## SnSi11 (C222, No. 21), (001) in-plane biaxial strain of +1.6%
AM05 results
density of states N(E) averaged over approximately E_F ± 0.4 eV: 0.369 states/eV per atom

## ScVZn2 (P4/mmm, No. 123), spins antiparallel between neighbouring (100) planes
PBEsol results
density of states N(E) averaged over approximately E_F ± 0.4 eV: 0.837 states/eV per atom
highest spin magnetic moment among all atomic sites: 0.948 Bohr magnetons
relative energy vs. FM start: -62.99 meV per V atom